* Pb7Bi4Se13 in C2/m: HSE06 with spin-orbit coupling calculated bandgap energy 0.33 eV [measured: band gap 0.29 eV (monoclinic)]
* Mn2Ni5Ge in P4/mmm: r²SCAN magnetization M 1.32 μB/atom
* CoGe53 in F-43m: r²SCAN maximum local magnetic moment 1.44 Bohr magnetons, magnetization 0.01 T, spin polarization ratio at the Fermi energy (absolute value) 34 %, energetic preference for ferromagnetism over the lowest-lying alternative ordering 93 meV per magnetic atom
* BaAl2Te4 in P4/nbm: HSE calculated bandgap energy 2.33 eV
* 10H-SiC in P3m1, point defect B_Si: derived from HSE06, and from the study of a defect (r2SCAN, against HSE06's band edges) ΔE between dopant acceptor level EA and nearest band edge 0.67 eV
* Ca2BiVO6 in Cmc21: HSE06, of the electrons alone, at long wavelengths n 1.892, n_max − n_min 0.147
* TiO2-II in Pbcn: r²SCAN electronic contribution to the dielectric constant from r2SCAN 6.69 [measured: TiO2 (rutile, P42/mnm): electronic permittivity 7 (single crystal, direction not clearly stated)]
* YNi3Si2 in C2/m: r²SCAN K0 155 GPa
* LaAuZnP2 in P3m1: r²SCAN formation enthalpy -0.85 eV per atom
* Cd2GeP4 in Pnma, (001) surface plane: r²SCAN ionisation energy 5.05 eV
* LiBeN in P21/c: r2SCAN+rVV10 elongation of the equilibrium crystal shape 1.22, flatness of the crystal's equilibrium form 1.748, area fraction of the dominant facet family in the Wulff shape 36 %, weighted surface energy of the Wulff shape 1.25 J/m^2, 5 nm particle formation energy -0.932 eV per atom, Wadell sphericity of the Wulff polyhedron 0.86
* LuGaO3 in P63cm: r²SCAN formation enthalpy -2.99 eV per atom